Computed values

PBE gives Au2Ni3Sn2 (C2/m) an electronic density of states near the Fermi level (within about 0.2 eV) of 0.675 states/eV per atom.
PBEsol predicts that the (010) surface of CoNiGeSi (Pmc21) (5.8 Å film) has an electronic density of states near the Fermi level (within about 0.2 eV) of 0.453 states/eV per atom.